DFT results

## 0.7 µm, 1×10¹⁵ cm⁻³ doped Ga3InAs4 layer
VASP (mBJ) results
V_(BR): 23.9 V
log₁₀ tunnelling current density at breakdown: -10.5 A/cm²
threshold energy for electron-initiated impact ionization: 2.89 eV
v_drift of electrons at breakdown: 0.424 10⁷ cm/s
field strength for a hole impact ionisation rate of 10⁴ per cm: 0.338 MV/cm

## HfO2: monoclinic HfO2 with 3 H added, in charge state +1, structure 271540
Our DFT code (PBEsol) results
relative energy (starting structure = 0): 0.16 eV

## Hg2CdF6 (I4/mmm, tetragonal)
r2SCAN+rVV10, averaged at 300 K results
⟨m_h*⟩: 9.84 mₑ

## YZrPd2 (Pmmn, orthorhombic)
DFT-r2SCAN results
average volume per atom: 21 Å³/atom